Calculations on BaFeF4 [Cmc2_1] with DFT (PBE) yield a mass per unit volume of 4.71 g/cc, an E_compound − E_competing phases of 44 meV atom⁻¹ and a cohesive energy of 4.80 eV per atom. Experiment gives BaFeF4 (Cmc21) a density of 4.74 g/cm³.
With r2SCAN meta-GGA, we obtain for Au2SnBi [P-6m2] a mass per unit volume of 12.22 g/cc, a cohesive energy of 3.15 eV per atom and a DOS at E_F of 0.41 per eV per atom.